Computed values

At the r²SCAN+rVV10 level, RuC4O4I2 (C2/c, no. 15) shows a number of electrons in occupied 5p states per I atom of 5.4 and an iodine 5p band centre (filled states only, valence band top at zero) of -0.82 eV. At the HSE06 level, cesium thallium indium chloride (Cs2TlInCl4) (P2/m, no. 10) shows a theoretical direct gap Eg^dir of 3.76 eV, a theoretical SOC-corrected band gap of 3.48 eV and a theoretical lowest direct energy gap with spin–orbit effects of 3.66 eV.